First-principles data

orthorhombic La3SiO2N3 (Fmm2) by DFT-r2SCAN → density 6.69 g/cm³, energy above competing phases 27 meV/atom, cohesive energy 6.39 eV/atom
tetragonal TiNiCu (I4mm) by DFT-r2SCAN → density 7.46 g/cm³, energy above competing phases -23 meV/atom, cohesive energy 4.72 eV/atom, states at Fermi level 0.43 per eV per atom
monoclinic InV3O9 (C2/c) by DFT-r2SCAN → density 3.14 g/cm³, energy above competing phases 2 meV/atom, cohesive energy 5.61 eV/atom
cubic In3GaP4 (P-43m) by DFT-r2SCAN → density 4.60 g/cm³, energy above competing phases 19 meV/atom, cohesive energy 3.34 eV/atom
trigonal Li2B (P-3m1) by DFT-r2SCAN → density 0.94 g/cm³, energy above competing phases 50 meV/atom, cohesive energy 3.23 eV/atom, states at Fermi level 0.26 per eV per atom
cubic Tb16GaP15 (Im-3m) by DFT-r2SCAN → density 6.88 g/cm³, energy above competing phases 40 meV/atom, states at Fermi level 0.20 per eV per atom
Pb5MgTi2Nb2O15 (Cm) by DFT-r2SCAN → density 7.98 g/cm³, energy above competing phases 14 meV/atom, cohesive energy 5.62 eV/atom
orthorhombic Y2AuTe (Cmcm) by r2SCAN+rVV10 → density 7.90 g/cm³, energy above competing phases 25 meV/atom, cohesive energy 5.00 eV/atom, states at Fermi level 0.48 per eV per atom
triclinic CoTe7S7O29(SO3) (P1) by r2SCANh → density 3.99 g/cm³, energy above competing phases 161 meV/atom
orthorhombic HfMoTc (Imma) by DFT-r2SCAN → density 11.90 g/cm³, energy above competing phases 85 meV/atom, cohesive energy 6.37 eV/atom, states at Fermi level 0.79 per eV per atom
hexagonal Nb4SiC3 (P63/mmc) by DFT-r2SCAN → density 7.19 g/cm³, energy above competing phases 55 meV/atom, cohesive energy 7.27 eV/atom, states at Fermi level 0.45 per eV per atom
monoclinic YAgTe2 (C2/m) by r2SCAN+rVV10 → density 6.18 g/cm³, energy above competing phases 10 meV/atom, cohesive energy 4.20 eV/atom; vs experimental value: YAgTe2 (trigonal, CuScS2 type, P3m1): density = 6.6 g/cm³ (X-ray)
tetragonal Mg2Ir5GaB2 (P4/mbm) by DFT-r2SCAN → density 14.15 g/cm³, energy above competing phases -88 meV/atom, cohesive energy 6.01 eV/atom, states at Fermi level 0.22 per eV per atom
orthorhombic As2Se2S (Pnma) by r2SCAN+rVV10 → density 4.81 g/cm³, energy above competing phases 53 meV/atom, cohesive energy 3.01 eV/atom
monoclinic Sr3Zr4Sn(AsO4)8 (C2), nonmagnetic calculation by r2SCANh → density 4.30 g/cm³
Gd2S3-type scandium oxide, nonmagnetic calculation by DFT-r2SCAN → density 4.43 g/cm³, cohesive energy 7.01 eV/atom; vs experimental value: Sc2O3 (Ia-3): cohesive energy = 7.07 eV per atom (heats of formation); Sc2O3 (cubic, Ia-3): density = 3.91 g/cm³ (single crystal)
rhombohedral Cs6OCl4 (R-3c) by DFT-r2SCAN → density 3.69 g/cm³, energy above competing phases -11 meV/atom, cohesive energy 3.06 eV/atom
tetragonal BaO2 (I4/mmm) by r2SCAN+rVV10 → density 5.74 g/cm³, energy above competing phases -218 meV/atom, cohesive energy 4.81 eV/atom; vs experimental value: density = 5.43 g/cm³ (tetragonal)
monoclinic BiInS (C2/m) by r2SCAN+rVV10 → density 6.59 g/cm³, energy above competing phases 50 meV/atom, cohesive energy 3.18 eV/atom
Ba7Zn8W(CO3)8F16 (P1) by DFT-r2SCAN → density 5.04 g/cm³, energy above competing phases 118 meV/atom, cohesive energy 5.17 eV/atom
cubic CoNi6Al (Fm-3m) by DFT-r2SCAN → density 8.41 g/cm³, energy above competing phases 19 meV/atom, cohesive energy 4.73 eV/atom, states at Fermi level 0.83 per eV per atom
monoclinic MgZn2Se3 (Cc) by r2SCAN+rVV10 → density 4.60 g/cm³, energy above competing phases 20 meV/atom, cohesive energy 3.24 eV/atom
trigonal CdZrTeO6 (P312) by r2SCAN+rVV10 → density 6.06 g/cm³, energy above competing phases 64 meV/atom, cohesive energy 5.03 eV/atom
orthorhombic Y2HfO5 (Cmcm) by DFT-r2SCAN → density 5.84 g/cm³, energy above competing phases 50 meV/atom, cohesive energy 7.43 eV/atom